Calculated properties

According to r²SCAN, WTi3O8 (No. 71) has a lattice parameter a of 5.948 angstrom, a b of 6.537 angstrom, a lattice constant c of 6.630 angstrom, a D_calc of 5.867 g/cm³, an average nearest-neighbour interatomic distance of 1.967 angstrom and a distance from tungsten to the closest atom in its first coordination shell of 1.969 angstrom.
At the rev-vdW-DF2 level, WMo3S2Se4Te2 (P3m1) shows a volume per atom of 20.9 Å³/atom.
According to PBEsol, BaCaHgP2 (No. 1) (ordered, space group P1, 64% unlike pairs) has a volume per atom of 26.2 Å³/atom.
At the r²SCAN level, Al7PAs6 (No. 160) shows a lattice parameter a of 3.993 angstrom, a lattice constant c of 68.46 angstrom, a D_calc of 3.527 g/cm³, an average nearest-neighbour interatomic distance of 2.437 angstrom, a distance from aluminum to the closest atom in its first coordination shell of 2.373 angstrom and a maximum distance from Al to its first-shell neighbors of 2.458 angstrom.
According to mBEEF, NbVRu3Ge2 (R3m) has a computed Eg^dir of 0.897 eV.
According to r2SCAN+D3(BJ), AuCl3 (No. 14) (external pressure of 4 GPa) has a maximum distance from Au to its first-shell neighbors of 2.342 angstrom and a volume change of -15.48 %.
At the r²SCAN level, NbWSi2C4 (P3m1) shows a near-Fermi-level density of states (DOS, window half-width ≈ 0.2 eV) of 0.319 states/eV per atom.
At the HSE06 level, AgIrCu2Al2 (Fmm2) shows a volume per atom of 15.0 Å³/atom.
At the r²SCAN level, Ba2AlTaO6 (Fm-3m) shows an average electron effective mass of 0.92 m_e.
At the r²SCAN level, SrCu3Ge4O12 (Im-3) (+2% biaxial strain in the (001) plane, other dimensions held) (remark: doubtful) shows a net spin moment of 0.15 Bohr magnetons per atom.
At the LDA level, C2H4N2S2 (P21/c) (at 4 GPa) (remark: doubtful) shows an average electron effective mass of 1.95 m_e.
At the r²SCAN level, CoNi3Cu2 (No. 156) shows a computed Eg of 0.00 eV.